G0W0+BSE predicts that LaSeO3F in P-1, #2 (-3% [001] uniaxial strain) (remark: doubtful) has an exciton binding energy (lowest direct state) of 1.723 eV, an E_opt (first bright exciton) of 5.788 eV and a refractive index at 589 nm including excitonic effects of 1.739.
HSE06+BSE predicts that YTaO4 (yttrium tantalate) in I41/amd, #141 (cell parameters taken from YVO4) has an exciton binding energy (lowest direct state) of 0.752 eV, an E_opt (first bright exciton) of 5.856 eV and a refractive index at 589 nm including excitonic effects of 2.042.
HSE06+BSE gives GaTaO4 (gallium tantalate) in Pnc2, #30 an exciton binding energy (lowest direct state) of 0.703 eV and a refractive index at 589 nm including excitonic effects of 2.208.
G0W0+BSE gives Na2SiSeO6 in R3, #146 (+2.25% isotropic strain within the (11-20) plane) an exciton binding energy (lowest direct state) of 1.511 eV, an E_opt (first bright exciton) of 5.051 eV and a refractive index at 589 nm including excitonic effects of 1.807.